Task: estimate the r2SCAN+rVV10 result for H2O adsorbed on a full inhibitor layer of aniline (bound by aniline + OH* → C6H6N* + H2O; 3.8 per nm²) on model Ru native oxide: disordered RuO2 overlayer on Ru(0001), 3.8 OH per nm² (1.57 nm² cell) (remark: its electronic state is in doubt; one patch of a glass that a learned potential made).
Answer: shortest adsorbate–surface O–Ru distance (O of the adsorbate, Ru of the surface) 2.21 Å, shortest adsorbate–surface H–O distance (H of the adsorbate, O of the surface) 1.48 Å, shortest adsorbate–surface O–H distance (O of the adsorbate, H of the surface) 2.20 Å, maximum O-H bond elongation upon adsorption 7 % and net molecular charge in the adsorbed state (Bader partitioning) 0.07 e